InAlSe3 (space group P61); HSE06 with spin-orbit coupling where it matters, over all directions; conduction-band effective mass: 0.50 m_e
2D heterostructure LaOCl/ZrSe2; r2SCAN+rVV10 with HSE06 band edges; conduction band discontinuity ΔEc (positive if higher in LaOCl): 2.77 eV
MgAl2C2(0001)/RbLaSe2(0001) interface; r2SCAN+rVV10; W_sep: 0.167 J m⁻²; shortest distance across the interface: 3.68 Å; interfacial dipole: 0.298 eV
RbPrSe2(10-14) deposited on Ca2Si(100); r2SCAN+rVV10 with HSE06 band edges (remark: 4f levels left out); valence band discontinuity ΔEv (positive if higher in RbPrSe2): -2.28 eV; conduction band discontinuity ΔEc (positive if higher in RbPrSe2): -0.446 eV
ordered In0.5Ga0.5N (space group I-42d); an estimate of the branch point (r2SCAN); E_CNL − EV: 1.50 eV
MoTe2 on HfSe2; r2SCAN+rVV10; Eb: 15.7 meV/Å²; interlayer separation: 3.65 Å; interfacial dipole: -0.125 eV
Pm-3m ScRh3(100) on Fm-3m ThP(100); r2SCAN+rVV10; W_sep: 3.53 J m⁻²; shortest distance across the interface: 2.44 Å; Φ(ScRh3) − Φ(ThP): 2.13 eV
cubic GaN(111)A/Si(111) interface, coincidence cell 3; r2SCAN+rVV10; W_sep: 3.47 J m⁻²; shortest distance across the interface: 1.71 Å; interfacial dipole: 0.935 eV